First-principles data

Crystal; System; Functional; Remark; ⁶⁷Zn NMR quadrupolar coupling parameter C_Q [MHz]; EFG tensor asymmetry
amorphous InGaZnO4 (cooled at 3 K/ps); "Zn atom (with a share of the trapped electrons; neighbours O at 1.92, 2.09 and 2.11 Å; nearest metal Ga at 2.44 Å; 1.77 Å from the defect) at an O vacancy (charge 0; the missing O was bonded to 1 Ga and 2 Zn; nearest metals Ga at 1.4 Å, Zn at 1.8 Å, Zn at 1.9 Å, Ga at 2.9 Å and Ga at 3.0 Å)"; LAK on r2SCAN geometries; "such values missed their lab check; a learned potential made the glass"; -17.3; 0.35